Within DFT-PBEsol, NbTiN2 (P3m1) is found to have a V/N of 12.3 Å³ per atom. AuAl (R-3m) was studied in DFT (LDA), where its V/N equals 16.1 Å³ per atom.